First-principles data

[PBEsol] Ca3Pt3Cu (space group Cmcm), neutral C interstitial, 42-atom cell: DOS within ~0.4 eV of EF = 0.407 states/eV per atom
[r2SCAN+D4] Ba2Sr6Au (space group Fm-3m): DOS within ~0.4 eV of EF = 1.137 states/eV per atom
[HSE03] gamma-MoC (space group #187): DOS within ~0.4 eV of EF = 0.178 states/eV per atom
[PBEsol] TaWB (space group #127): DOS within ~0.4 eV of EF = 0.415 states/eV per atom
[HISS] Nb6Mo5Ge (space group #12): DOS within ~0.4 eV of EF = 0.454 states/eV per atom
[r2SCAN-L] Nb5Si3 (space group #69), point defect W(Nb) (4-fold site), 1 of 20 replaced: DOS within ~0.4 eV of EF = 0.455 states/eV per atom
[r2SCAN] YPdZnGe2 (space group #119), neutral point defect Zn(Pd), supercell of 25 atoms: DOS within ~0.4 eV of EF = 0.251 states/eV per atom
[SG4] Cu2GeTe3 (space group #8), point defect Pd(Cu), 1 of 10 replaced: DOS within ~0.4 eV of EF = 0.290 states/eV per atom
[PBEsol] Sc4InN3 (space group #194), point defect Ta(Sc) (3-fold site), 1 of 24 replaced: DOS within ~0.4 eV of EF = 0.264 states/eV per atom
[HISS] Ir4In3Sn3 (space group #10): DOS within ~0.4 eV of EF = 0.248 states/eV per atom
[PBEsol] CaNiCu4 (space group #187), point defect Mg(Ca), doped with 16.7% magnesium: DOS within ~0.4 eV of EF = 0.379 states/eV per atom
[HSE12] Sc3InO2 (space group #59), point defect Ge(In), 1 of 4 replaced: DOS within ~0.4 eV of EF = 0.212 states/eV per atom
[WC] covellite CuS (space group P63/mmc), neutral Cu vacancy (3-fold site), 36-atom cell: DOS within ~0.4 eV of EF = 0.385 states/eV per atom
[PBEsol] Ru2Co3Ni5 (space group #156), point defect Ir(Co) (site 2 of 3), doped with 16.7% iridium: DOS within ~0.4 eV of EF = 1.289 states/eV per atom, spin polarization around the Fermi energy = -35.91 %, net spin magnetisation per cell = 13.17 μB, highest spin moment of any atom = 1.789 μB
[HSE06] Ti5Sn3 (space group P63/mcm), Zr substituting for Ti (15-fold site), 1 in 20: DOS within ~0.4 eV of EF = 0.510 states/eV per atom
[r2SCAN] A15 V3Ir, point defect Pb(Ir), doped with 25% lead: DOS within ~0.4 eV of EF = 0.946 states/eV per atom
[HSEsol] ScHf2Zn9 (space group #12), point defect Cd(Zn) (site 2 of 3), 1 of 27 replaced: DOS within ~0.4 eV of EF = 0.493 states/eV per atom
[PBEsol] ZrAuZn2 (space group #216), point defect Al(Zn) (next to 4 Au and 4 Zn), 1 of 16 replaced: DOS within ~0.4 eV of EF = 0.356 states/eV per atom
[GAM] MgIr4Zn2Ga (space group #123), point defect Pb(Ga), 1 of 4 replaced: DOS within ~0.4 eV of EF = 0.536 states/eV per atom
[HSE06] Hf5IrNi2 (space group Fmmm), neutral B interstitial, 32-atom cell: DOS within ~0.4 eV of EF = 0.614 states/eV per atom
[r2SCAN+SOC] AuCuInSn3 (space group #156), point defect Ga(Sn) (site 4 of 6), 1 of 18 replaced: DOS within ~0.4 eV of EF = 0.373 states/eV per atom
[HSE06] Ba4N2F (space group #166), point defect C(N), 1 of 8 replaced: DOS within ~0.4 eV of EF = 0.140 states/eV per atom
[LDA] PtPd4Ni4 (space group #139): DOS within ~0.4 eV of EF = 1.567 states/eV per atom, spin polarization around the Fermi energy = -49.29 %, highest spin moment of any atom = 0.771 μB
[PBEsol] PdAl (space group #198), point defect As(Pd), 1 of 16 replaced: DOS within ~0.4 eV of EF = 0.224 states/eV per atom